Task: estimate the PBEsol result for Co2Ga3Ni (P-3m1, no. 164).
Answer: polycrystalline shear wave velocity 2.175 km s⁻¹ and Debye temperature from elastic constants 323.2 K

Task: estimate the SevenNet-0 (machine-learned potential) result for Ag4TiSiTe6 (Cm).
Answer: polycrystalline shear wave velocity 1.215 km s⁻¹ and Debye temperature from elastic constants 129.1 K

Task: estimate the PET-OMAD-S (machine-learned potential) result for GeLa4Si3Zn4 (Imm2, no. 44).
Answer: polycrystalline shear wave velocity 2.797 km s⁻¹ and Debye temperature from elastic constants 330.5 K

Task: estimate the SevenNet-0 (machine-learned potential) result for IrPdTa10 (P-1, no. 2).
Answer: polycrystalline shear wave velocity 1.225 km s⁻¹ and Debye temperature from elastic constants 159.2 K

Q: What does SevenNet-l3i5 (machine-learned potential) give for Tl3Sb2AsTe6 (C2/m)?
A: The polycrystalline shear wave velocity is 1.306 km s⁻¹ and the Debye temperature from elastic constants is 134.7 K.

Task: estimate the SevenNet-l3i5 (machine-learned potential) result for CdCu6Ga2Mg3 (P3m1, no. 156).
Answer: polycrystalline shear wave velocity 2.011 km s⁻¹ and Debye temperature from elastic constants 273.6 K

Q: What does PET-OMat-S (machine-learned potential) give for AlGa3N2PSb (Imm2, no. 44)?
A: The polycrystalline shear wave velocity is 3.094 km s⁻¹ and the Debye temperature from elastic constants is 394.9 K.

Task: estimate the MACE-MPA-0 (machine-learned potential) result for Bi4SiGeO10 (Cm).
Answer: polycrystalline shear wave velocity 2.338 km s⁻¹ and Debye temperature from elastic constants 312.4 K

Task: estimate the MACE-MPA-0 (machine-learned potential) result for Al5CoNiTi4 (Pm, no. 6).
Answer: polycrystalline shear wave velocity 3.436 km s⁻¹ and Debye temperature from elastic constants 462.4 K

Q: What does HSE06 give for AlAs4BGa4Sb2 (Cm, no. 8)?
A: The polycrystalline shear wave velocity is 3.055 km s⁻¹ and the Debye temperature from elastic constants is 354.3 K.

Task: estimate the PBEsol+D3(BJ) result for CaSSeSn (I-4m2, no. 119).
Answer: polycrystalline shear wave velocity 2.635 km s⁻¹ and Debye temperature from elastic constants 303.1 K

Task: estimate the WC result for CdSb4Sn2Zn (I-4, no. 82).
Answer: polycrystalline shear wave velocity 1.861 km s⁻¹ and Debye temperature from elastic constants 192.4 K

Task: estimate the PBEsol result for Ru3Co2Ni2 (R-3m).
Answer: polycrystalline shear wave velocity 3.699 km s⁻¹ and Debye temperature from elastic constants 538.3 K

Task: estimate the PET-OMat-S (machine-learned potential) result for V2NiPt3Si6 (Fmm2).
Answer: polycrystalline shear wave velocity 2.161 km s⁻¹ and Debye temperature from elastic constants 290.7 K

Q: What does PET-OMAD-S (machine-learned potential) give for ordered MgTe0.25S0.75 (Cm, no. 8)?
A: The polycrystalline shear wave velocity is 2.367 km s⁻¹ and the Debye temperature from elastic constants is 271.6 K.

Q: What does PET-OMat-S (machine-learned potential) give for Zr2VCo2Cu (C2/m)?
A: The polycrystalline shear wave velocity is 2.887 km s⁻¹ and the Debye temperature from elastic constants is 392.2 K.

Task: estimate the MACE-MPA-0 (machine-learned potential) result for Ge3Hf8Ni (P422, no. 89).
Answer: polycrystalline shear wave velocity 2.334 km s⁻¹ and Debye temperature from elastic constants 289.8 K

Task: estimate the EAM (force field) result for AuCu3Pd (Cm, no. 8).
Answer: polycrystalline shear wave velocity 1.528 km s⁻¹ and Debye temperature from elastic constants 215.6 K

Q: What does PET-OMat-S (machine-learned potential) give for AgCuHPS4 (P1, no. 1)?
A: The polycrystalline shear wave velocity is 2.253 km s⁻¹ and the Debye temperature from elastic constants is 279.6 K.

Task: estimate the MACE-MPA-0 (machine-learned potential) result for Y2Sc3SiTe5 (C2/m).
Answer: polycrystalline shear wave velocity 2.533 km s⁻¹ and Debye temperature from elastic constants 271.8 K

Task: estimate the r2SCAN result for BaSeSr3Te3 (Amm2, no. 38).
Answer: polycrystalline shear wave velocity 2.166 km s⁻¹ and Debye temperature from elastic constants 213.6 K

Q: What does PBEsol give for CsFH2Na2 (Immm, no. 71)?
A: The polycrystalline shear wave velocity is 2.117 km s⁻¹ and the Debye temperature from elastic constants is 265.4 K.

Task: estimate the PET-OMAD-S (machine-learned potential) result for Ca3Cu3Ga6SnSi2 (C2).
Answer: polycrystalline shear wave velocity 2.158 km s⁻¹ and Debye temperature from elastic constants 273.3 K

Task: estimate the MACE-MPA-0 (machine-learned potential) result for Ge4NiPd3 (Cc, no. 9).
Answer: polycrystalline shear wave velocity 2.136 km s⁻¹ and Debye temperature from elastic constants 284.6 K